Simulation summary

When CrWSi4C6 (P3m1, trigonal) is calculated with DFT (PBEsol), the D(E) averaged from about 0.4 eV below to about 0.4 eV above EF is 0.274 states/eV per atom, the electron spin polarization in an energy window around EF is 15.40 % and the maximum local spin moment is 1.819 Bohr magnetons.
When AuBiAs (P213) is calculated with SOGGA, the atomic volume is 23 Å³ per atom.
We ran DFT (PBEsol) on Cs2MnF4 (Fmmm) (remark: doubtful) and found that its directional harmonic mean hole mass ⟨1/mh*⟩⁻¹ is 6.837 mₑ.
When ZrIn2Cl6 (P-3m1, trigonal) is calculated with r2SCAN+rVV10, the E_form is -1.7 eV per atom.
When NiHfSi3 (P2/m, monoclinic) ((100) in-plane biaxial strain of +0.8%) is calculated with HSE06 hybrid DFT, the D(E) averaged from about 0.2 eV below to about 0.2 eV above EF is 0.149 states/eV per atom, the E_strained − E_unstrained is 2.021 meV atom⁻¹ and the mean in-plane stress (negative in compression) is 2.792 GPa.
When Au4HfSc (C2/m, monoclinic) is calculated with DFT (PBEsol), the D(E) averaged from about 0.2 eV below to about 0.2 eV above EF is 0.219 states/eV per atom.
When Hg2GeTe4 (I-4, tetragonal) ((100) in-plane biaxial strain of -2%) is calculated with DFT (PBEsol), the atomic volume is 31 Å³ per atom.
We ran r2SCAN+D3(BJ) on AsNO2F6 (C2/m, monoclinic) (under 1 GPa) and found that its atomic volume is 12 Å³ per atom.
When ZnGeIn2O5 (P3m1, trigonal) is calculated with r2SCAN+rVV10, the E_form is -1.4 eV per atom.
We ran SOGGA on NbTa3O6 (P-1, triclinic) (under uniaxial strain of +1.2% in the [100] direction) and found that its theoretical minimum direct band gap is 0.597 eV.
When KCsTeF6 (P312, trigonal) (+1.2% [0001]/[11-20] shear strain) is calculated with BLYP, the theoretical minimum direct band gap is 4.292 eV.
We ran r2SCAN meta-GGA on Ni6ZnPb (P-6m2) and found that its net magnetic moment μ is 0.2 Bohr magnetons per atom.
We ran DFT (PBEsol) on CuAu-ordered copper indium sulfide and found that its wavenumber of the lowest-lying optical phonon at the Brillouin zone centre (negative if imaginary) is 65.20 cm-1, its reflectivity R(λ = 589 nm) is 26.39 %, its optical constant n at 589 nm is 2.842, its extinction coefficient k at 589 nm is 0.827, its optical constant n at 193 nm is 1.812 and its extinction coefficient k at 193 nm is 1.776. In experiments on CuInS2 (chalcopyrite, I-42d), the refractive index is 2.6.
When GaZr4Si (I422, tetragonal) (under 6 GPa) is calculated with DFT-LDA, the D(E) averaged from about 0.2 eV below to about 0.2 eV above EF is 0.742 states/eV per atom.
When Rb2SrCdP2 (P-4m2) is calculated with r2SCAN+D4+SOC, the directional harmonic mean hole mass ⟨1/mh*⟩⁻¹ is 1.157 mₑ.
We ran r2SCAN meta-GGA on AlRu3Cr2 (P4/mmm, tetragonal) and found that its net magnetic moment μ is 0.6 Bohr magnetons per atom.